DFT results

amorphous SiO₂ with 4.1 OH/nm², pentakis(dimethylamido)tantalum adsorbed on a full inhibitor layer of (dimethylamino)trimethylsilane (bound by SiMe3(NMe2) + H* → SiC3H9* + C2H7N; 2.8 per nm²), less one molecule per cell,, supercell area 1.45 nm², p_gas = 10 Pa | transition-state theory on rev-vdW-DF2//r2SCAN+rVV10 (remark: not checked against measurements; one patch of a glass that a learned potential made; the slab has a lower form; with estimated vibrations) | log10 of the equilibrium fractional coverage by the intact molecule, ignoring reactions (250 °C) -10.8
bare ruthenium(0001), tricarbonyl(2,3-dimethylbutadiene)ruthenium adsorbed on a full inhibitor layer of (dimethylamino)trimethylsilane (bound by SiMe3(NMe2) → SiC5H14N* + ½ H2; 1.9 per nm²), supercell area 1.57 nm², p_gas = 10 Pa | transition-state theory on optB88-vdW//r2SCAN+rVV10 (remark: not checked against measurements; it binds more strongly between the inhibitors; with estimated vibrations) | log10 of the equilibrium fractional coverage by the intact molecule, ignoring reactions (250 °C) -9.0
a-Si₃N₄ slab terminated by NH₂ (4.3 nm⁻²) and NH (4.3 nm⁻²), MoCl5 adsorbed on a full inhibitor layer of benzotriazole (bound by benzotriazole + NH2* → C6H4N3* + NH3; 3.4 per nm²), less one molecule per cell,, supercell area 1.16 nm², p_gas = 10 Pa | transition-state theory on optB88-vdW//r2SCAN+rVV10 (remark: not checked against measurements; one patch of a glass that a learned potential made; the slab has a lower form; with estimated vibrations) | log10 of the equilibrium fractional coverage by the intact molecule, ignoring reactions (400 °C) -4.6
bare tungsten(110), dichlorobis(cyclopentadienyl)hafnium adsorbed on a full inhibitor layer of acetylacetone (enol) (bound by Hacac → C5H7O2* + ½ H2; 2.7 per nm²), less one molecule per cell,, supercell area 1.48 nm², p_gas = 10 Pa | transition-state theory on optB88-vdW//r2SCAN+rVV10 (remark: not checked against measurements; with estimated vibrations) | log10 of the equilibrium fractional coverage by the intact molecule, ignoring reactions (250 °C) 0.0